Computed values

## Ni2Al3 (P-3m1, No. 164), diffusion of interstitial Br, in its equilibrium configuration Br kicks out a host Ni atom and occupies its site
PBEsol on rescaled r²SCAN geometries results
remark: not checked against measurements; the lowest interstitial has a host atom off its site, which may take a high barrier to reach; reaching this path from the most stable site may cost more
migration energy Em within the (001) plane excluding ZPE: 0.72 eV
ZPE-corrected (001) in-plane migration barrier (ZPE from r2SCAN): 0.71 eV

## vanadium disilicide (VSi2) (P6_222, No. 180), diffusion of interstitial Br, in its equilibrium configuration Br kicks out a host Si atom and occupies its site
RPBE on rescaled r²SCAN geometries results
remark: not checked against measurements; the lowest interstitial has a host atom off its site, which may take a high barrier to reach; in the undisturbed crystal it would dissolve less, bind to vacancies much more strongly and perhaps move faster; the small cell strains the saddle, raising its energy; by separate channels that join only at a higher energy
migration energy Em within the (001) plane excluding ZPE: 1.56 eV
ZPE-corrected (001) in-plane migration barrier (ZPE from r2SCAN): 1.56 eV

## ruthenium (Ru) (P6_3/mmc, No. 194), diffusion of interstitial S
r²SCAN+rVV10 on rescaled r²SCAN geometries results
remark: not checked against measurements; the small cell strains the interstitial, raising its energy; the small cell strains the saddle, raising its energy
migration energy Em within the (001) plane excluding ZPE: 0.92 eV
ZPE-corrected (001) in-plane migration barrier (ZPE from r2SCAN): 0.90 eV

## molybdenum disilicide (MoSi2) (I4/mmm, No. 139), diffusion of interstitial Cl, via a kick-out step in which Cl replaces a lattice Si atom
r2SCAN meta-GGA results
remark: not checked against measurements
migration energy Em within the (001) plane excluding ZPE: 1.26 eV
ZPE-corrected diffusion barrier in the (001) plane: 1.23 eV

## TiAlN2 (I41/amd), Cl migration by the interstitial mechanism, at rest Cl takes a site of N and pushes that atom out
RPBE on rescaled r²SCAN geometries results
remark: not checked against measurements; the small cell strains the interstitial, raising its energy; the small cell strains the saddle, raising its energy; a lower path may have been missed; by separate channels that join only at a higher energy
migration energy Em within the (001) plane excluding ZPE: 3.24 eV
ZPE-corrected (001) in-plane migration barrier (ZPE from r2SCAN): 3.23 eV

## Ti2AlC (P63/mmc), Cl migration by the interstitial mechanism
RPBE on rescaled r²SCAN geometries results
remark: not checked against measurements; a lower path may have been missed
migration energy Em within the (001) plane excluding ZPE: 1.02 eV
ZPE-corrected (001) in-plane migration barrier (ZPE from r2SCAN): 1.00 eV

## Ti2AlN (P6_3/mmc, No. 194), diffusion of interstitial C, in its equilibrium configuration C kicks out a host N atom and occupies its site
RPBE on rescaled r²SCAN geometries results
remark: not checked against measurements; the lowest interstitial has a host atom off its site, which may take a high barrier to reach; in the undisturbed crystal it would dissolve less, bind to vacancies more strongly and perhaps move faster; reaching this path from the most stable site may cost more
migration energy Em within the (001) plane excluding ZPE: 1.85 eV
ZPE-corrected (001) in-plane migration barrier (ZPE from r2SCAN): 1.80 eV

## tungsten carbide (WC) (P-6m2, No. 187), diffusion of interstitial S, in its equilibrium configuration S kicks out a host C atom and occupies its site
PBEsol on rescaled r²SCAN geometries results
remark: not checked against measurements; the small cell strains the saddle, raising its energy; a lower path may have been missed
migration energy Em within the (001) plane excluding ZPE: 3.93 eV
ZPE-corrected (001) in-plane migration barrier (ZPE from r2SCAN): 3.90 eV

## Ru2Al3 (I4/mmm, No. 139), diffusion of interstitial He
r²SCAN+rVV10 on rescaled r²SCAN geometries results
remark: not checked against measurements; reaching this path from the most stable site may cost more
migration energy Em within the (001) plane excluding ZPE: 0.44 eV
ZPE-corrected (001) in-plane migration barrier (ZPE from r2SCAN): 0.41 eV

## NbB2 (P6/mmm), H migration by the interstitial mechanism
RPBE on rescaled r²SCAN geometries results
remark: not checked against measurements; the real crystal is probably full of vacancies, unlike this ideal one
migration energy Em within the (001) plane excluding ZPE: 0.37 eV
ZPE-corrected (001) in-plane migration barrier (ZPE from r2SCAN): 0.35 eV